Calculated properties

Within r²SCAN, ordered Mg<sub>0.5</sub>Cd<sub>0.5</sub>O (Cm) is found to have a powder SHG coefficient of 8.46 pm/V, a max. d<sub>SHG</sub> (all polarizations parallel) of 14.1 pm/V and a Miller's ratio of 0.339 pm/V.
Bi<sub>6</sub>GeSe<sub>10</sub> (R-3m) was studied in r2SCAN + SOC (remark: The undoped crystal's own electrons and holes change the coefficient by 10 μV/K or more up to 10¹⁸ per cm³ at 300 K, up to 10¹⁹ at 600 K and up to 10²⁰ at 900 K, and the second set's often at heavier doping and lower temperature too. Those values, of which some even have their sign reversed, hang on the gap, and on giving electrons and holes the same relaxation time. r2SCAN usually makes a gap too narrow. HSE06 gives these bands a gap of 0.18 eV), where its ratio of electrical conductivity to relaxation time at room temperature without doping equals 0.099 ×10¹⁸ per Ω m s, its ratio of electrical conductivity to relaxation time at 600 K without doping equals 0.69 ×10¹⁸ per Ω m s and its ratio of electrical conductivity to relaxation time at 900 K without doping equals 1.9 ×10¹⁸ per Ω m s.
Within r²SCAN, BaSr2TeO6 (P21/c) (remark: has imaginary modes; without LO-TO splitting) is found to have a maximum zone-center phonon frequency (no LO-TO splitting) of 690 cm-1.
Pd2In (Pnma) was studied in r²SCAN (remark: without LO-TO splitting), where its maximum zone-center phonon frequency (no LO-TO splitting) equals 196 cm-1.
MnRh<sub>2</sub>Te<sub>2</sub>Se<sub>2</sub> (C2/m) (temperature: 600 K) was studied in r²SCAN, where its median v<sub>g</sub> (heat carriers, lowest-κ direction) equals 1.0 km/s and its median τ of heat-carrying phonons along the direction of lowest κ equals 4.4 ps.
Negative charge carriers (e⁻) in BaAu<sub>2</sub>Te<sub>2</sub> (I4<sub>1</sub>/amd) was studied in r2SCAN + SOC, where its S (600 K, doping 1e+18 cm⁻³) equals -524 μV K⁻¹, its S (600 K, doping 1e+19 cm⁻³) equals -327 μV K⁻¹ and its S (600 K, doping 1e+20 cm⁻³) equals -146 μV K⁻¹.
Negative charge carriers (e⁻) in rubidium chromate (Pnma) was studied in HSE06 + SOC (remark: The electrons are so heavy that they may hop rather than move in bands, which the calculation assumes), where its S (900 K, doping 1e+18 cm⁻³) equals -831 μV K⁻¹, its S (900 K, doping 1e+19 cm⁻³) equals -633 μV K⁻¹, its S (900 K, doping 1e+20 cm⁻³) equals -434 μV K⁻¹ and its S (900 K, doping 1e+21 cm⁻³) equals -235 μV K⁻¹.
Within HSE06 + SOC, negative charge carriers (e⁻) in ABW-type CsAlSiO<sub>4</sub> is found to have a S (600 K, doping 1e+18 cm⁻³) of -474 μV K⁻¹, a S (600 K, doping 1e+19 cm⁻³) of -279 μV K⁻¹ and a S (600 K, doping 1e+20 cm⁻³) of -109 μV K⁻¹.